{"formula": "BaSr2RuSb2O6", "sg": "P3m1", "xc": "DFT (PBEsol)", "mean density of states in a window of roughly ±0.4 eV centred on EF [states/eV per atom]": 0.364}
{"formula": "SrTiPt2Al", "sg": "I-4m2", "case": "aluminum-site mercury, on 1 of 5 sublattice sites", "xc": "HISS", "mean density of states in a window of roughly ±0.4 eV centred on EF [states/eV per atom]": 0.624}
{"formula": "TaNbSi", "sg": "Fmmm", "case": "Mo substituting for Ta, 1 in 12", "xc": "DFT (PBEsol)", "mean density of states in a window of roughly ±0.4 eV centred on EF [states/eV per atom]": 0.667}
{"formula": "ZrTiGe4", "sg": "F222", "xc": "AM05", "mean density of states in a window of roughly ±0.4 eV centred on EF [states/eV per atom]": 0.374}
{"formula": "ScCoCuSn", "sg": "F-43m", "xc": "DFT-LDA", "remark": "doubtful: the cells may differ in a second way, such as a distortion that only some of them made, so their differences needn't come from the stated change", "mean density of states in a window of roughly ±0.4 eV centred on EF [states/eV per atom]": 0.734}
{"formula": "YPd2Al3", "sg": "P6/mmm", "case": "Cd substituting for Al, 1 in 18", "xc": "HSE06 hybrid DFT", "mean density of states in a window of roughly ±0.4 eV centred on EF [states/eV per atom]": 0.355}
{"formula": "hexagonal PdTe", "case": "palladium-site phosphorus, on 1 of 16 sublattice sites", "xc": "r2SCAN meta-GGA", "mean density of states in a window of roughly ±0.4 eV centred on EF [states/eV per atom]": 0.520}
{"formula": "Bi2CuO4", "sg": "I4/mmm", "case": "copper-site indium, on 1 of 5 sublattice sites", "xc": "r2SCAN meta-GGA", "mean density of states in a window of roughly ±0.4 eV centred on EF [states/eV per atom]": 0.076}
{"formula": "V5Al4", "sg": "I4/mmm", "case": "Ti substituting for V (next to 6 Al and 6 V), 1 in 15", "xc": "r²SCAN+SOC", "mean density of states in a window of roughly ±0.4 eV centred on EF [states/eV per atom]": 0.635}
{"formula": "Pt4Ni2GeSi2", "sg": "Pm", "case": "Sb substituting for Si (site 2 of 2), 1 in 8", "xc": "DFT-LDA", "mean density of states in a window of roughly ±0.4 eV centred on EF [states/eV per atom]": 0.271}
{"formula": "RhSn2", "sg": "I4/mcm", "case": "rhodium-site silver, on 1 of 8 sublattice sites", "xc": "r²SCAN+SOC", "mean density of states in a window of roughly ±0.4 eV centred on EF [states/eV per atom]": 0.365}
{"formula": "Hf3NbV8", "sg": "Cm", "case": "neutral V vacancy (site 2 of 4), 36-atom cell", "xc": "r²SCAN+rVV10+SOC", "mean density of states in a window of roughly ±0.4 eV centred on EF [states/eV per atom]": 1.425}
{"formula": "YTaGe", "sg": "I4/mmm", "case": "tantalum-site hafnium, on 1 of 10 sublattice sites", "xc": "r²SCAN+SOC", "mean density of states in a window of roughly ±0.4 eV centred on EF [states/eV per atom]": 0.828}
{"formula": "AuNi5Se8", "sg": "F-43m", "case": "neutral selenium-site vacancy (next to 4 Ni), 28-atom host supercell", "xc": "TM", "mean density of states in a window of roughly ±0.4 eV centred on EF [states/eV per atom]": 0.595}
{"formula": "Ta3GaC2", "sg": "P6_3/mmc", "case": "neutral carbon-site vacancy, 48-atom host supercell", "xc": "DFT (PBEsol)", "mean density of states in a window of roughly ±0.4 eV centred on EF [states/eV per atom]": 0.283}
{"formula": "MoSi2-type Ti2Pd", "case": "palladium-site rhenium, on 1 of 9 sublattice sites", "xc": "HSE06 hybrid DFT", "mean density of states in a window of roughly ±0.4 eV centred on EF [states/eV per atom]": 0.508}